Relaxed structures from a DFT study of C on As's site at the As core of the 30° Shockley partial in BAs (F-43m)

They can include metastable forms and reference structures, such as a clean host or a free molecule. Learned potentials proposed many of the starting structures, and made any amorphous part.

The defect in the dipole's cell (As287B288C, charge -1), relaxed in r2SCAN:
576
Lattice="18.0959 -16.6167 0.8433 17.1672 16.6167 -0.6945 0 0 13.5337" pbc="T T T"
As 10.552 7.944 -0.265
B 12.526 8.632 -0.168
B 24.258 8.66 -0.21
B 14.557 3.096 -0.052
As 14.516 5.17 -0.111
As 20.397 5.182 -0.093
B 16.475 5.862 -0.09
B 22.336 5.884 -0.137
As 16.463 7.936 -0.104
As 22.32 7.949 -0.146
B 18.42 8.627 -0.1
As 12.546 10.718 -0.147
As 18.433 10.699 -0.077
B 14.523 11.397 -0.085
B 20.388 11.391 -0.097
As 18.504 2.414 -0.02
B 20.44 3.112 -0.047
As 14.574 13.473 -0.017
As 20.431 13.462 -0.045
B 16.548 14.167 0.008
As 16.66 -0.352 0.087
B 12.694 0.324 0.113
B 18.589 0.342 0.065
B 22.652 -2.407 0.223
As 10.737 -0.402 0.213
B 10.915 -2.455 0.251
As 24.71 -5.854 0.38
B 9.013 -5.188 0.422
As 8.991 -3.103 0.438
As 26.688 -3.016 0.421
As 7.087 -5.905 0.504
B 26.683 -5.13 0.471
B 5.22 -2.477 0.601
As 5.437 -0.408 0.738
B 28.71 -2.372 0.774
B 3.478 0.329 0.821
As 34.774 -0.356 0.975
B 32.86 0.354 1.021
As 3.584 2.415 1.008
B 5.589 3.064 1.095
As 28.858 -0.292 1.155
As 5.612 5.16 1.164
B 29.115 3.189 1.296
As 29.138 5.239 1.324
B 7.587 5.85 1.322
B 25.25 5.92 1.442
As 25.238 7.969 1.447
B 9.566 8.66 1.391
As 9.553 2.273 1.515
As 27.181 2.526 1.487
As 11.535 5.135 1.498
As 23.319 5.199 1.54
As 13.507 7.933 1.54
As 21.431 2.423 1.645
B 11.548 3.033 1.568
B 23.357 3.131 1.582
As 17.467 5.176 1.61
B 13.509 5.846 1.559
B 19.416 5.87 1.599
As 19.399 7.94 1.588
B 15.477 8.624 1.583
B 21.348 8.637 1.558
As 15.494 10.702 1.607
As 21.356 10.707 1.579
B 17.46 11.393 1.624
B 21.526 0.351 1.729
As 15.567 2.41 1.659
B 17.513 3.104 1.658
As 17.508 13.468 1.683
B 19.47 14.161 1.672
B 17.756 -13.474 1.847
As 13.737 -0.361 1.787
As 19.592 -0.349 1.762
As 25.397 -0.292 1.752
B 15.666 0.339 1.759
As 15.797 -14.171 1.855
As 17.801 -11.402 1.907
B 19.764 -10.715 1.926
B 15.865 -7.943 1.946
As 15.847 -5.875 1.934
B 17.794 -5.184 1.923
As 11.902 -3.137 1.942
As 17.747 -3.113 1.873
B 13.829 -2.432 1.88
B 19.692 -2.421 1.87
B 9.468 0.134 1.937
B 13.915 -10.695 1.958
As 13.918 -8.632 1.977
As 19.781 -8.64 1.951
B 21.746 -7.953 1.994
As 21.738 -5.873 1.975
B 11.941 -5.202 1.984
B 23.7 -5.173 2.036
As 23.666 -3.092 1.965
B 25.619 -2.356 2.021
As 25.696 -8.666 2.139
B 10.018 -7.964 2.063
As 10.007 -5.911 2.064
As 27.678 -5.855 2.208
B 6.138 -5.21 2.223
B 8.036 -2.229 2.204
B 27.168 0.573 2.173
As 6.157 -3.141 2.277
B 29.665 -5.192 2.376
C 8.051 -0.598 2.379
As 29.708 -3.111 2.45
B 31.713 -2.439 2.526
As 2.431 -0.364 2.479
B 6.62 0.158 2.461
B 0.498 0.347 2.533
As 31.908 -0.353 2.696
B 30.031 0.351 2.777
As 6.605 2.314 2.784
As 30.083 2.455 2.927
B 28.164 5.938 3.035
B 8.572 3.047 3.101
B 26.207 3.292 3.138
As 8.58 5.14 3.062
As 26.205 5.298 3.131
As 10.554 7.95 3.117
B 10.55 5.853 3.153
B 22.34 5.878 3.244
As 22.321 7.941 3.235
B 12.527 8.637 3.217
B 24.265 8.633 3.17
As 12.545 10.723 3.239
As 12.604 2.389 3.298
As 24.324 2.462 3.278
B 14.559 3.097 3.324
B 20.445 3.108 3.335
As 14.517 5.17 3.269
As 20.4 5.178 3.289
B 16.475 5.862 3.291
As 16.462 7.935 3.278
B 18.418 8.626 3.282
As 18.429 10.697 3.305
B 14.522 11.401 3.302
B 20.38 11.389 3.286
As 20.41 13.458 3.343
B 12.731 0.321 3.444
B 18.599 0.342 3.446
B 24.36 0.371 3.39
As 18.507 2.413 3.362
As 14.571 13.477 3.372
B 16.549 14.168 3.395
As 18.718 -14.179 3.521
B 20.699 -13.488 3.545
As 10.815 -0.402 3.515
As 16.659 -0.351 3.467
As 22.474 -0.335 3.458
B 14.852 -13.463 3.574
As 14.882 -11.394 3.628
As 20.742 -11.413 3.614
B 16.833 -10.707 3.609
As 16.843 -8.636 3.632
B 18.797 -7.947 3.637
As 18.783 -5.875 3.624
B 14.862 -5.186 3.625
B 20.738 -5.186 3.645
As 14.815 -3.117 3.578
As 20.692 -3.113 3.588
B 10.925 -2.466 3.646
B 16.752 -2.422 3.552
B 22.639 -2.406 3.61
B 22.72 -10.738 3.679
As 10.995 -8.628 3.743
As 22.737 -8.65 3.7
B 12.94 -7.942 3.679
As 12.922 -5.881 3.67
B 24.708 -7.954 3.797
As 24.713 -5.856 3.762
B 9.037 -5.25 3.768
As 9.023 -3.207 3.754
As 26.702 -3.031 3.798
As 7.095 -5.928 3.878
B 26.689 -5.137 3.852
B 5.178 -2.468 3.992
B 27.229 0.568 3.997
B 28.737 -2.39 4.136
As 5.314 -0.382 4.078
B 3.405 0.34 4.183
As 34.775 -0.355 4.374
As 28.987 -0.316 4.416
B 32.845 0.351 4.426
As 3.571 2.422 4.383
B 5.582 3.075 4.452
As 5.608 5.167 4.533
B 29.134 3.198 4.643
As 27.213 2.518 4.716
As 29.144 5.244 4.693
B 7.584 5.853 4.703
B 9.566 8.661 4.775
As 9.643 2.364 4.88
B 11.598 3.088 4.949
As 11.561 5.167 4.879
As 23.317 5.2 4.932
B 13.525 5.863 4.941
B 25.248 5.922 4.856
As 13.516 7.942 4.923
As 25.236 7.971 4.854
B 21.342 8.624 4.938
As 25.523 -0.278 5.011
As 15.563 2.41 5.041
As 21.427 2.423 5.037
B 17.51 3.102 5.04
B 23.351 3.133 4.973
As 17.464 5.173 4.991
B 19.413 5.865 4.98
As 19.395 7.933 4.969
B 15.482 8.628 4.966
As 15.498 10.703 4.99
As 21.343 10.687 4.957
B 17.462 11.392 5.007
As 8.071 -0.551 5.131
B 15.655 0.339 5.143
B 21.509 0.35 5.135
As 17.507 13.466 5.069
B 19.464 14.161 5.058
As 15.793 -14.173 5.243
B 17.756 -13.477 5.231
As 13.715 -0.363 5.171
As 19.584 -0.349 5.161
B 9.87 0.31 5.187
As 17.801 -11.404 5.29
B 13.918 -10.692 5.336
B 19.765 -10.716 5.307
As 19.782 -8.639 5.332
B 15.865 -7.942 5.328
As 15.847 -5.875 5.316
B 17.794 -5.184 5.305
As 11.904 -3.141 5.33
As 17.746 -3.114 5.256
As 23.679 -3.081 5.343
B 13.828 -2.432 5.267
B 19.69 -2.421 5.255
As 13.919 -8.631 5.357
B 21.748 -7.952 5.375
As 21.741 -5.87 5.356
B 11.941 -5.204 5.373
B 23.707 -5.166 5.416
B 25.644 -2.343 5.384
As 25.695 -8.664 5.524
B 10.016 -7.959 5.459
As 10.004 -5.903 5.457
B 8.062 -2.54 5.464
As 27.675 -5.853 5.595
B 6.119 -5.247 5.595
As 6.131 -3.196 5.631
B 29.659 -5.186 5.765
As 29.696 -3.1 5.845
B 6.356 0.309 5.812
B 31.695 -2.432 5.917
As 2.426 -0.363 5.865
B 0.509 0.348 5.92
As 31.815 -0.339 6.106
B 29.862 0.387 6.196
As 6.56 2.375 6.157
As 30.034 2.471 6.316
As 8.578 5.135 6.442
B 28.174 5.912 6.414
B 8.578 3.026 6.479
B 26.268 3.119 6.51
As 26.241 5.203 6.507
B 10.553 5.851 6.535
As 10.554 7.949 6.501
B 22.334 5.88 6.628
As 22.317 7.943 6.619
B 12.528 8.636 6.598
B 24.257 8.649 6.555
As 12.546 10.72 6.619
B 24.508 0.382 6.739
As 12.614 2.4 6.688
As 18.503 2.413 6.745
As 24.346 2.443 6.653
B 14.567 3.1 6.712
B 20.439 3.111 6.719
As 14.521 5.174 6.654
As 20.395 5.18 6.673
B 16.478 5.864 6.676
As 16.463 7.937 6.662
B 18.419 8.625 6.667
As 18.429 10.697 6.689
B 14.524 11.399 6.681
B 20.383 11.386 6.67
As 14.573 13.474 6.75
As 20.418 13.458 6.723
As 16.658 -0.352 6.847
As 22.553 -0.336 6.819
B 18.587 0.341 6.828
B 16.546 14.168 6.773
As 18.721 -14.178 6.903
B 20.695 -13.484 6.926
B 16.753 -2.424 6.935
As 10.794 -0.392 6.93
B 12.729 0.33 6.861
B 14.83 -13.469 6.959
As 14.873 -11.397 7.012
As 20.742 -11.41 6.997
B 16.828 -10.709 6.992
As 16.841 -8.636 7.015
B 18.797 -7.948 7.019
As 18.784 -5.874 7.006
B 14.864 -5.19 7.008
B 20.741 -5.183 7.027
As 14.819 -3.121 6.96
As 20.698 -3.108 6.969
B 10.92 -2.455 7.023
B 22.652 -2.407 6.99
B 22.719 -10.735 7.056
As 10.998 -8.651 7.123
As 22.736 -8.647 7.081
B 12.941 -7.952 7.062
As 12.924 -5.89 7.052
As 24.71 -5.853 7.147
B 24.708 -7.951 7.18
B 9.025 -5.227 7.171
B 26.683 -5.129 7.238
As 9.008 -3.165 7.165
As 26.688 -3.015 7.188
As 7.085 -5.92 7.265
B 5.205 -2.48 7.371
B 28.711 -2.372 7.541
As 5.336 -0.393 7.483
B 3.414 0.337 7.568
As 34.775 -0.355 7.735
B 32.861 0.354 7.784
As 3.564 2.424 7.766
B 5.562 3.103 7.839
As 28.86 -0.292 7.922
As 5.601 5.183 7.919
B 29.115 3.191 8.063
As 29.137 5.242 8.091
B 7.584 5.852 8.085
B 25.25 5.915 8.208
As 25.238 7.963 8.213
B 9.567 8.661 8.157
As 9.62 2.353 8.273
As 27.181 2.526 8.254
B 11.592 3.08 8.334
B 23.356 3.129 8.349
As 11.556 5.163 8.265
As 23.319 5.196 8.307
B 13.523 5.862 8.326
As 13.514 7.942 8.307
B 15.481 8.629 8.35
B 21.34 8.62 8.324
As 21.339 10.681 8.345
As 15.572 2.411 8.426
As 21.429 2.422 8.412
B 17.515 3.104 8.425
As 17.467 5.174 8.377
B 19.413 5.864 8.366
As 19.394 7.932 8.354
As 15.495 10.705 8.374
B 17.459 11.393 8.391
B 19.462 14.161 8.44
As 13.755 -0.361 8.55
As 19.589 -0.349 8.528
As 25.398 -0.292 8.519
B 15.678 0.34 8.524
B 21.524 0.35 8.496
As 17.503 13.468 8.451
As 15.796 -14.171 8.619
B 17.755 -13.474 8.609
As 17.747 -3.113 8.64
B 13.836 -2.432 8.646
B 19.692 -2.421 8.637
B 9.798 0.298 8.627
As 17.8 -11.402 8.672
B 13.915 -10.695 8.725
B 19.764 -10.714 8.689
As 13.917 -8.633 8.743
As 19.78 -8.639 8.716
B 15.865 -7.944 8.713
As 15.847 -5.875 8.701
As 21.737 -5.873 8.74
B 11.945 -5.209 8.749
B 17.794 -5.185 8.689
As 11.911 -3.141 8.706
As 23.666 -3.092 8.732
B 10.022 -7.976 8.828
B 21.745 -7.953 8.758
As 10.014 -5.929 8.828
B 23.7 -5.172 8.803
B 25.619 -2.356 8.788
As 25.696 -8.663 8.906
B 8.044 -2.564 8.924
B 27.169 0.573 8.939
As 27.678 -5.854 8.975
B 6.114 -5.258 8.987
As 6.116 -3.209 9.033
B 29.665 -5.192 9.143
As 29.708 -3.111 9.218
As 2.406 -0.362 9.248
B 6.233 0.331 9.226
B 31.713 -2.439 9.294
As 8.035 -0.559 9.281
B 0.482 0.348 9.301
As 31.912 -0.353 9.463
B 30.033 0.352 9.545
As 6.531 2.393 9.545
As 30.084 2.456 9.694
As 8.572 5.137 9.828
B 28.164 5.938 9.805
B 8.568 3.03 9.868
B 26.207 3.292 9.906
As 26.205 5.297 9.9
B 10.55 5.851 9.92
As 10.552 7.95 9.886
B 24.264 8.622 9.938
As 24.324 2.462 10.045
As 14.522 5.175 10.038
B 22.339 5.873 10.012
As 16.463 7.937 10.046
As 22.319 7.934 10.003
B 12.527 8.637 9.985
As 12.544 10.724 10.007
As 12.622 2.4 10.07
As 18.507 2.412 10.13
B 14.571 3.103 10.094
B 20.444 3.107 10.103
As 20.398 5.176 10.057
B 16.478 5.865 10.059
B 18.418 8.625 10.05
As 18.426 10.696 10.073
B 14.523 11.401 10.07
B 20.378 11.383 10.053
As 14.57 13.478 10.141
As 20.406 13.454 10.108
As 16.659 -0.352 10.238
As 22.474 -0.335 10.225
B 12.791 0.33 10.228
B 18.599 0.341 10.216
B 24.359 0.371 10.157
B 16.548 14.168 10.164
As 18.71 -14.178 10.287
B 14.853 -13.463 10.341
B 20.687 -13.483 10.31
As 14.818 -3.117 10.347
B 16.754 -2.423 10.32
As 10.9 -0.386 10.303
As 14.882 -11.395 10.395
As 20.738 -11.409 10.38
B 16.834 -10.707 10.376
B 22.714 -10.729 10.445
As 16.843 -8.636 10.4
B 12.941 -7.944 10.447
B 18.798 -7.948 10.404
As 12.922 -5.883 10.438
As 18.783 -5.876 10.391
B 14.863 -5.186 10.393
B 20.738 -5.187 10.412
As 20.692 -3.114 10.355
B 10.937 -2.471 10.404
B 22.639 -2.406 10.377
As 10.996 -8.628 10.515
As 22.735 -8.644 10.467
As 24.712 -5.856 10.529
B 9.051 -5.3 10.55
As 9.05 -3.28 10.544
B 24.708 -7.954 10.564
As 7.093 -5.945 10.647
B 26.689 -5.137 10.619
As 26.702 -3.03 10.566
B 5.178 -2.474 10.755
B 27.23 0.568 10.764
B 28.737 -2.39 10.903
As 5.232 -0.374 10.883
B 3.353 0.349 10.972
As 34.776 -0.355 11.149
As 28.989 -0.316 11.183
B 32.846 0.351 11.198
As 3.551 2.431 11.155
B 5.553 3.106 11.232
As 5.596 5.184 11.308
B 29.134 3.198 11.411
As 27.213 2.517 11.483
As 29.144 5.244 11.462
B 7.581 5.851 11.473
B 9.565 8.66 11.544
As 11.559 5.165 11.648
B 25.248 5.922 11.625
As 25.236 7.971 11.626
As 9.64 2.359 11.656
B 11.599 3.085 11.717
B 23.351 3.133 11.741
As 23.317 5.2 11.701
B 13.524 5.862 11.709
B 19.413 5.865 11.748
As 13.516 7.941 11.691
As 19.395 7.933 11.737
B 15.482 8.628 11.734
B 21.342 8.624 11.706
As 21.344 10.686 11.725
As 25.523 -0.278 11.778
As 15.565 2.41 11.813
As 21.427 2.423 11.805
B 17.512 3.102 11.81
As 17.465 5.173 11.76
As 15.498 10.703 11.758
B 17.463 11.392 11.776
As 17.509 13.466 11.837
B 19.469 14.161 11.829
As 8.091 -0.563 11.871
As 19.584 -0.349 11.93
B 15.661 0.339 11.923
B 21.509 0.35 11.903
As 15.793 -14.173 12.012
B 17.756 -13.477 12.002
As 17.746 -3.114 12.025
B 13.831 -2.433 12.035
B 19.69 -2.421 12.023
As 13.724 -0.363 11.961
B 9.898 0.306 11.962
As 17.801 -11.404 12.059
B 13.918 -10.692 12.104
B 19.765 -10.717 12.078
As 13.92 -8.631 12.125
As 19.782 -8.64 12.101
B 21.748 -7.953 12.145
B 15.866 -7.942 12.095
As 15.848 -5.875 12.084
As 21.741 -5.871 12.125
B 11.942 -5.205 12.141
B 17.794 -5.185 12.073
As 11.907 -3.14 12.101
As 23.679 -3.081 12.11
B 10.017 -7.962 12.238
As 10.006 -5.906 12.247
B 23.707 -5.166 12.184
B 8.072 -2.563 12.224
B 25.644 -2.343 12.151
As 25.694 -8.664 12.291
As 27.675 -5.854 12.362
B 6.121 -5.251 12.359
As 6.135 -3.201 12.396
B 29.658 -5.187 12.533
B 6.352 0.307 12.545
As 29.696 -3.101 12.613
B 31.694 -2.432 12.685
As 2.43 -0.364 12.661
B 0.511 0.347 12.705
As 31.814 -0.34 12.876
As 6.553 2.373 12.912
B 29.862 0.387 12.963
As 30.034 2.47 13.084
As 8.573 5.127 13.21
B 28.174 5.911 13.184
B 8.564 3.015 13.253
B 26.268 3.12 13.277
As 26.241 5.203 13.275
B 10.546 5.843 13.303
As 24.346 2.443 13.42
B 24.509 0.383 13.506
As 12.599 2.39 13.461
As 22.554 -0.336 13.586
As 18.722 -14.179 13.678
B 14.83 -13.469 13.728
B 20.697 -13.485 13.706
As 14.817 -3.121 13.731
As 20.698 -3.109 13.736
B 16.753 -2.424 13.703
As 14.873 -11.397 13.78
As 20.742 -11.412 13.771
B 16.829 -10.709 13.761
B 22.72 -10.738 13.838
As 16.841 -8.637 13.783
B 12.941 -7.951 13.83
B 18.797 -7.948 13.788
As 12.924 -5.887 13.822
As 18.784 -5.874 13.774
B 14.864 -5.19 13.776
B 20.741 -5.184 13.795
As 10.998 -8.652 13.896
As 22.737 -8.649 13.855
B 24.708 -7.953 13.949
